DFT results

- Cd5HgS3Se3 (space group Cm), In substituting for Cd (site 1 of 5), 1 in 15: DFT (LDA) (remark: doubtful: it includes the strain energy of another functional's geometry) substitution energy 0.55 eV
- triclinic ordered Ge3.5Si3.5C (space group No. 1), Sn on the Si site (site 2 of 7), 1 in 14: PET-OMat-S (machine-learned potential) substitution energy 0.68 eV
- hexagonal SrAgSi (space group No. 194), Ba on the Sr site, 1 in 8: r2SCAN+SOC (remark: doubtful: it includes the strain energy of another functional's geometry) substitution energy 0.14 eV
- monoclinic barium indium oxide (space group No. 15), Zn on the In site, 1 in 8: PET-OMat-S (machine-learned potential) substitution energy 1.48 eV